compound & space group & system & method & remark & result \\
\hline
TiN & Fm-3m & B step (close-packed, with a triangular microfacet) on the Ti-ended (111) surface, unreconstructed, one layer high, from the vicinal (331) surface with terraces 6.0 Å wide, lowest-energy edge termination in PBEsol at midway chemical potentials, whose least coordinated atom is Ti with 3 neighbours, with 0.67 more N atoms per period than the crystal and its terraces would have & RPBE on rescaled PBEsol geometries & the same calculation in r2SCAN+rVV10 missed its lab check; the unreconstructed terrace may be unstable against steps & step energy per repeat unit at the midpoint of the pure-element chemical potential limits -461 meV; E_step per unit length (μ midway between the pure-element limits) -152.4 meV/Å; step formation energy per period in the Ti-rich limit (μ_Ti of pure Ti) 562 meV; step formation energy per period in the N-rich limit (μ_N of pure N) -1484 meV \\
W & Im-3m & step along [-111] on the (211) surface, unreconstructed, one layer high, from the vicinal (312) surface with terraces 6.7 Å wide & DFT (PBEsol) & the same calculation in r2SCAN+rVV10 missed its lab check & energy to form one repeat length of step edge 163 meV; ledge energy per unit length 59.6 meV/Å \\
Co & P63/mmc & step along [1-210] (that of faces tilted towards (10-10)) on the (10-11) surface, unreconstructed, terrace ending in a close pair of planes, one layer high, from the vicinal (20-21) surface with terraces 8.0 Å wide, second lowest-energy edge termination in PBEsol, whose least coordinated atom is Co with 6 neighbours & r2SCAN+rVV10 on rescaled PBEsol geometries & this method missed its lab check; a single point with large forces left, so relaxing it would change the energy; depends on the convention for the terraces' area, here their perpendicular projection & energy to form one repeat length of step edge 404 meV; ledge energy per unit length 163.9 meV/Å \\